Calculated properties

compound, symmetry, system, method, remark, result
"amorphous multicomponent oxide with In, Ga and Zn cations in a mole ratio of 2:1:1", -, "In atom (bonded to 6 O; 3.68 Å from the defect) at an O vacancy holding one H (charge -1; as H on metal; the missing O was bonded to 1 In and 2 Ga; nearest metals Ga at 1.9 Å, In at 2.0 Å, Ga at 2.7 Å, Zn at 3.1 Å and Zn at 3.3 Å)", HSE06 on r2SCAN geometries, "such values missed their lab check, which had only other elements; a learned potential made the glass; it may ionize in a larger cell; metals trap two of the electrons, and in HSE06 such forms are almost never as stable as charge +1; the sign means little, as η is near 1", ¹¹⁵In quadrupole coupling C_Q (eQV_zz/h) 229 MHz
amorphous In-Ga-Zn oxide (In:Ga:Zn = 1:2:1), -, "O atom (bonded to 1 In, 1 Ga and 2 Zn; 3.09 Å from the defect) at interstitial H (charge -1; as H on metal; nearest metals Ga at 1.6 Å, Zn at 2.1 Å, Ga at 2.7 Å, Ga at 3.1 Å and Ga at 3.2 Å)", LAK on r2SCAN geometries, such values missed their lab check; a learned potential made the glass; usually not the lowest form at this charge; includes a lasting rearrangement of the glass, ¹⁷O quadrupole coupling constant (C_Q) -1.85 MHz
diamond cubic Si, Fd-3m, "B on Si's site next to Ga on Si's site, charge -1, spin 1/2, about C3v symmetry, nucleus: Si with 1 B at 2.05 Å and 3 Si at 2.39 to 2.40 Å, 2.05 Å from the atom with the most spin, mean of 3 alike", DD-PBE0 on HSE06 geometries, probably depends on the cell's size, net spin within the atom's Voronoi cell 0.015 electrons
"amorphous multicomponent oxide with In, Ga and Zn cations in a mole ratio of 10:1:1", -, "In atom (bonded to 5 O; to 6 O without the defect; 2.84 Å from the defect) at an O vacancy holding one H (charge +1; as H on metal; the missing O was bonded to 3 In and 1 Zn; nearest metals In at 2.1 Å, In at 2.2 Å, Zn at 2.4 Å, In at 2.8 Å and In at 3.4 Å)", r²SCAN, "not checked against measurements; a learned potential made the glass; without the cell's charged background, about 0.2 eV higher per unit of positive charge; with the core hole its sign may differ", initial-state chemical shift of the In 1s binding energy from its mean in the defect-free film 0.10 eV; initial-state In 1s core-level binding energy shift relative to the same atom in the defect-free structure 0.27 eV
conversion of the ring species cyclo[C(CCH)CHCHCHCH]* to cyclo[C(CCH)CCHCHCH]* with release of H* onto Al/Co-terminated CoAl(110), -, -, harmonic transition-state theory on r2SCAN+rVV10//rev-vdW-DF2, the same calculation in rev-vdW-DF2 missed its lab check on barriers; the slab's lower magnetic state isn't used, log10 k_fwd (s⁻¹) at 200 °C 6.4; log10 k_fwd (s⁻¹) at 300 °C 7.7; log10 k_fwd (s⁻¹) at 400 °C 8.6; log10 of the reverse reaction rate per site in s⁻¹ at unit coverages and 300 °C 7.1
Hg3Tl, "Pm-3m, No. 221", -, PBEsol + Boltzmann transport with electron-phonon scattering, the same calculation in r2SCAN missed its lab check, intrinsic (phonon-limited) resistivity ρ at 295 K 21.5 μΩ-cm; EMFP at 295 K (ρλ product / phonon-limited resistivity) 6.01 nm
thermal atomic layer deposition of NiAl by sequential pulses of NiCl2 and AlH3(N(CH3)3) on the Al/Ni-terminated NiAl(110) surface, -, "doses: 10 Pa for 2 s then 100 Pa for 10 s, with 5 s purges", a mean-field microkinetic model on RPBE//rev-vdW-DF2 (worse than guessing on published processes), "this model missed its lab check; growth from the precursor alone may be false; the cycles deposit an excess of the co-reactant's metal, off the film's composition; the amount may depend on the film's assumed reach; the co-reactant alone keeps depositing its own metal", net number of Al atoms deposited per unit area per cycle at 100 °C 440000 atoms/nm²; net number of Ni atoms deposited per unit area per cycle at 100 °C 21 atoms/nm²; net number of Al atoms deposited per unit area per cycle at 200 °C 1.2e+07 atoms/nm²; net number of Ni atoms deposited per unit area per cycle at 200 °C 19 atoms/nm²; net number of Al atoms deposited per unit area per cycle at 300 °C 1.2e+07 atoms/nm²; net number of Ni atoms deposited per unit area per cycle at 300 °C 30 atoms/nm²
Al substituting for Cu at the (211) twin boundary in θ-CuAl2, -, one antisite atom per 0.74 nm², GGA-PBEsol, not checked against measurements, "segregation energy at the free surface minus that at the interface per antisite atom (both negative if bound), for the most stable site on either fracture surface -0.24 eV"